Computed values

[r2SCAN-D4//ωB97X-D3(BJ)] gaseous OsCl4, name: osmium tetrachloride (remark: not checked against measurements; a ground state's spin is unsure): first vertical ionization energy = 9.46 eV, adiabatic ionization energy = 8.72 eV, EA_vert = 3.37 eV, AEA = 3.79 eV
[B2GP-PLYP-D3(BJ)//ωB97X-D3(BJ)] gaseous SiOF2, name: difluorooxosilicon: first vertical ionization energy = 12.23 eV, adiabatic ionization energy = 11.63 eV
[ωB97M-V//ωB97X-D3(BJ)] gaseous Ru(CO)4(N2), name: tetracarbonyl(dinitrogen)ruthenium (remark: not checked against measurements): first vertical ionization energy = 8.22 eV, adiabatic electron affinity (AEA) with the anion as a loose complex of fragments = 1.49 eV, VDE (fragmented anion, loosely held together) = 2.74 eV
[ωB97M-V//ωB97X-D3(BJ)] gaseous InMe2(OiPr), name: isopropoxodimethylindium (remark: not checked against measurements): first vertical ionization energy = 8.93 eV, adiabatic ionization energy = 8.10 eV, AEA = 0.53 eV, anion VDE = 1.41 eV
[CCSD(T)//ωB97X-D3(BJ)] gaseous Nb(OMe)2, name: dimethoxoniobium (remark: not checked against measurements): first vertical ionization energy = 6.87 eV, adiabatic ionization energy = 6.80 eV, AEA = 0.54 eV, anion VDE = 0.55 eV
[r2SCAN-D4//ωB97X-D3(BJ)] gaseous AlMe2(CH2tBu), name: dimethyl(neopentyl)aluminium (remark: this method's mean absolute error is over its lab check's limit): first vertical ionization energy = 8.65 eV
[B2GP-PLYP-D3(BJ)//ωB97X-D3(BJ)] gaseous Rh(chd), name: (1,3-cyclohexadiene)rhodium (remark: not checked against measurements): first vertical ionization energy = 5.83 eV, adiabatic ionization energy = 5.59 eV
[CCSD(T)//ωB97X-D3(BJ)] gaseous TeCl(OiPr), name: chloro(isopropoxo)tellurium (remark: not checked against measurements): first vertical ionization energy = 8.36 eV, EA_vert = 0.37 eV, AEA = 1.91 eV, anion VDE = 3.30 eV